Computed values

An O atom (bonded to 2 In and 1 Ga; 3.24 Å from the defect) at an O vacancy holding one H (charge +1; as H on metal; the missing O was bonded to 1 In and 2 Ga; nearest metals Ga at 1.6 Å, In at 2.2 Å, Ga at 2.8 Å, In at 3.4 Å and Ga at 3.6 Å) in amorphous In-Ga mixed oxide with a molar In-to-Ga ratio of 1:1 was studied in r2SCAN (remark: such values missed their lab check; a learned potential made the glass; includes a lasting rearrangement of the glass), where its quadrupole coupling C_Q of ¹⁷O equals 6.37 MHz and its field-gradient asymmetry η equals 0.47.

Within r²SCAN ΔSCF on r²SCAN+rVV10 geometries, a C atom (in C2H6N; bonded to 3 H and N; one of 2 alike) of the adsorbed product of the step SiMe3(NMe2) → SiMe3* + NMe2* on bare α-quartz SiO₂(0001) surface closed by Si–O–Si bridges (adsorbate coverage of 0.70 per nm²) (remark: its lab check passed, but had no case like this; the product may have lower forms) is found to have a core-level C 1s binding energy (from the vacuum level of the adsorbate-free surface, calibrated to one measured line) of 291.07 eV.

Within RPBE//rev-vdW-DF2, atomic Al adsorbed on Al-terminated RuAl(100) precovered with 14.9 Al per nm² (1.61 nm² surface supercell) (remark: the same calculation in rev-vdW-DF2 missed its lab check on clean surfaces; the layer is metastable; the clean surface's cell may differ in width) is found to have a change in adsorption energy from the clean surface (positive if weaker) of -0.71 eV.

Within r2SCAN, P_{O} in beta-Ga₂O₃ [C2/m] (oxygen site having 3 gallium neighbours, mean distance 1.91 Å, excess of spin-up over spin-down worth 0 μB at charge +1 and 1 μB at charge 0, charge +1 relaxed to a metastable form) (remark: one charge is never the lowest (negative U); this method missed its lab check) is found to have a transition level above valence band (+1/0) of 2.10 eV and a transition level below conduction band (+1/0) of 0.92 eV.

the first intermediate in the aqueous cleavage of the Si-N bond of Si(OSiH3)2(NH2)-NHSiH3 (a cluster model of silicon oxynitride) by HO2⁻ (keeping its O-O bond) (3 further explicit waters, etchant at 1 mol/L, associative path; at this point: adduct) was studied in ωB97M-V/SMD//B3LYP-D4, where its Si-N Wiberg bond order (bond to the leaving group) equals 0.75, its intrinsic atomic orbital charge on the central Si equals 1.75 e and its intrinsic atomic orbital charge on the leaving N equals -1.17 e.

Within HSE06, a Hᵢ-Mg_{B} pair in zinc-blende BN (global-minimum configuration found for each charge state) (remark: not checked against measurements) is found to have a lowest principal value of the elastic dipole (positive if it expands the crystal) (charge 0) of 26.6 eV, a middle principal value of the elastic dipole (positive if it expands the crystal) (charge 0) of 32.6 eV and a highest principal value of the elastic dipole (positive if it expands the crystal) (charge 0) of 32.6 eV.

The reaction SiCl2(g) + H* → SiHCl2* (insertion in a surface bond) at a surface Si atom on H/3C-SiC(001)-2×1 (surface cell area 1.52 nm²) was studied in transition-state theory on ωB97M-V//r²SCAN+rVV10 (remark: not checked against measurements), where its log10 of the rate of crossing the barrier in s⁻¹ (from the gas at 1 Torr, per free site, 1100 °C) equals -0.1, its log10 of the rate of crossing the barrier in s⁻¹ (from the gas at 1 Torr, per free site, 1350 °C) equals 0.2, its log10 of the rate of crossing the barrier in s⁻¹ (from the gas at 1 Torr, per free site, 1600 °C) equals 0.5, its log10 of the rate constant of crossing the barrier in s⁻¹ (from the adsorbed state, 1100 °C) equals 9.0 and its log10 of the rate constant of crossing the barrier in s⁻¹ (from the adsorbed state, 1350 °C) equals 9.5.

Sn substituting for Rh at the Σ3 (112)[1-10] symmetric tilt grain boundary in CsCl-type RhAl (one solute atom per 0.87 nm²) was studied in r2SCAN (remark: not checked against measurements), where its Rice-Wang change in the work of separation per solute atom (negative if embrittling) (solute at its most stable site on either fracture surface) equals -3.61 eV, its change in the work of separation per area (solute at its most stable site on either fracture surface) equals -0.67 J/m² and its free-surface segregation energy from a substitutional site in bulk RhAl (negative if bound) (solute at its most stable site on either fracture surface) equals -5.39 eV.

Within RPBE//rev-vdW-DF2, SiH₂I₂ adsorbed on the Si-terminated (110) face of Mo₃Si after preadsorption of 3.7 PF₃ species per nm² (1.35 nm² surface supercell) (remark: the same calculation in rev-vdW-DF2 missed its lab check on clean surfaces; the layer rearranges into a higher form than its reference, and a lower one may exist; an adsorbed state may be short-lived; it may split as it lands) is found to have a change in adsorption energy from the clean surface (positive if weaker) of 1.95 eV.

the aqueous species Bi(HSO₄)(H₂O)₇²⁺ (dodecahedral, singlet, ligand bound by 1 sulfuryl O, protonated at sulfuryl O; ligand, in any protonation state: sulfate) was studied in B3LYP-D4/C-PCM with 12 explicit outer waters, where its mean bond length from Bi to the ligand's sulfuryl O equals 2.585 Å, its mean bond length from Bi to water equals 2.529 Å, its number of hydrogen bonds donated to the outer waters equals 13 and its number of hydrogen bonds accepted from the outer waters equals 4.

a single Pt adatom on Ta(110) under 3% of biaxial compression was studied in r²SCAN+rVV10, where its distance to the nearest Ta atom (at its lowest site) equals 2.53 Å, its height above the clean surface's outermost atom (at its lowest site) equals 1.89 Å, its Bader charge (at its lowest site) equals -1.03 e and its magnitude of its Hirshfeld spin moment (at its lowest site) equals 0.00 μB.

F at the (202̄1)[12̄10] symmetric tilt grain boundary in hcp Ru (areal solute density 1.39 atoms/nm²) was studied in RPBE (remark: the same calculation in r2SCAN missed its lab check), where its segregation energy from its most stable site in bulk Ru (negative if bound) (most stable site) equals -1.53 eV.

Within HSE06, La migration by the interstitial mechanism in cubic Sc2O3 [Ia-3] (path: the lowest for long-range travel, charge +3) (remark: not checked against measurements) is found to have a migration barrier of 2.70 eV.

an O vacancy near the interface of Hf₀.₅Zr₀.₅O₂/SiO₂ on the (001) surface of Si (4.6 Å into the amorphous Hf0.5Zr0.5O2 from interface 2, the first interface of SiO2 with Hf0.5Zr0.5O2, at a site bonded to 2 Hf + 1 Zr, Fermi level at the VBM of Si, against O2 molecules) was studied in HSE06 (remark: one site in one model; not converged with the cell's size; a lower structure may be missing; not checked against measurements), where its formation energy (charge +2) equals 3.39 eV.

(Mg, Ge)-codoped w-GaN with Mg on 25% and Ge on 25% of cation sites (unstressed, one Ga₂₄Mg₁₂Ge₁₂N₄₈ SQS, uniform polarity inversion across the flat-layer hexagonal state) was studied in PBEsol (remark: the same calculation in r2SCAN+rVV10 missed its lab check; real films switch at far lower fields), where its intrinsic coercive field from the path's steepest slope (forward) equals 36.9 MV/cm and its intrinsic coercive field from the path's steepest slope (backward) equals 34.9 MV/cm.

Within r2SCAN, an In atom (bonded to 5 O and 1 H; to 6 O without the defect; 2.44 Å from the defect) at an O vacancy with one H 4.2 Å away (charge +1; as H on metal; the missing O was bonded to 3 In and 1 Zn; the metals nearest to the vacant site are In at 2.0 Å, In at 2.3 Å, In at 2.5 Å, Zn at 2.6 Å and Zn at 2.6 Å) in amorphous In-Zn mixed oxide with a molar In-to-Zn ratio of 1:1 (remark: such values missed their lab check, which had only other elements; a learned potential made the glass) is found to have a quadrupole coupling C_Q of ¹¹⁵In of -356 MHz and a field-gradient asymmetry η of 0.48.

Within r²SCAN molecular dynamics, the recoil ejection of ZnF from the surface of F-modified a-InGaZnO₄ (O → 2 F, 3.4 per nm²), initially bare (kick along the outward normal to the group ZnF as a whole with ligands that it shared with its neighbours, which has 2 Zn-O, 2 Zn-F and 1 F-Ga bonds to the surface and whose Zn lies 1.20 Å below the highest atom, 1.16 nm² cell at 0 K, one trajectory after a recoil of 7.585 eV) (remark: may be off, as the trajectory didn't conserve energy well; a learned potential made the glass) is found to have a gain in potential energy (at 14.04 fs) of 1.30 eV, a gain in potential energy (at 28.33 fs) of 2.20 eV, a gain in potential energy (at 44.14 fs) of 3.06 eV, a gain in potential energy (at 64.76 fs) of 3.69 eV, a gain in potential energy (at 88.76 fs) of 4.67 eV and a gain in potential energy (at 115.76 fs) of 5.31 eV.

the Langmuir–Hinshelwood step HCOOH* + F* → HCOO* + HF* on the (211) surface of Ir precovered with 12.8 F per nm² (1.09 nm² surface supercell) was studied in harmonic transition-state theory on r²SCAN+rVV10//rev-vdW-DF2 (remark: the same calculation in rev-vdW-DF2 missed its lab check on clean surfaces' barriers; the layer rearranges into a higher form than its reference, and a lower one may exist; an adsorbed state may be short-lived), where its log10 of the backward rate constant in s⁻¹ (300 °C, per site at unit coverages) equals 4.8.

An Y_{Al}-Ga_{Al} pair in alpha-Al₂O₃ (charge +1, spin 1/2, about C1 symmetry, nucleus: O with 2 Al at 1.86 to 1.94 Å, 1 Ga at 1.94 Å and 1 Y at 2.13 Å, 2.32 Å from the atom with the most spin) was studied in HSE06, where its net p spin on the atom (in its PAW sphere) equals 0.114 electrons.

Within r²SCAN on HSE06 geometries, Bi_{La} in hexagonal La₂O₃ (+1 charge state, S = 1/2, near-C3v symmetry) (remark: this charge is never the stable one) is found to have a net spin on all the Bi atoms of 0.18 electrons, a net spin on all the La atoms of 0.01 electrons and a net spin on all the O atoms of 0.81 electrons.

The 48 In atoms in a-InGaZnO (In:Ga:Zn = 4:1:1) (quenched sample no. 6, free of defects) was studied in HSE06 on r²SCAN geometries (remark: such values missed their lab check, which had only other elements; a learned potential made the glass), where its mean size of the quadrupole coupling C_Q of ¹¹⁵In (over all) equals 225 MHz, its mean size of the quadrupole coupling C_Q of ¹¹⁵In (over the 18 bonded to 5 O) equals 268 MHz and its mean size of the quadrupole coupling C_Q of ¹¹⁵In (over the 27 bonded to 6 O) equals 193 MHz.

Within PBEsol, randomly placed In atoms on Si sites in TiSi2 [Fddd] (11.9 per 100 lattice sites, or 18% of the Si sites) is found to have a density of states at the Fermi level of 0.51 states/(eV atom).

wurtzite Al0.75Sc0.25N with Si on 6.25% of the cation sites and compensating vacancies on 2.08% of the cation sites ((0001) film at -1% biaxial strain, one quasi-random Al32Sc12Si3N48 cell, uniform polarization reversal through the layered hexagonal structure) was studied in LDA (remark: not checked against measurements), where its switching barrier equals 308.4 meV per formula unit, its energy of the reversed state relative to the start, with the dopants left in place equals -2.2 meV per formula unit and its spontaneous polarization (half the charge switched along c) equals 122.5 μC/cm².

Sc- and W-codoped o-Hf₀.₅Zr₀.₅O₂ (Pca2₁), Sc at 6.25% and W at 3.12% of the cation sublattice (no applied stress, one quasirandom Zr₁₅Hf₁₄Sc₂WO₆₄ supercell, lowest-energy route found for polarity inversion of 32 f.u., path unconstrained) was studied in HSE06 on r²SCAN+rVV10 geometries, where its calculated band gap (at the transition state) equals 4.5 eV.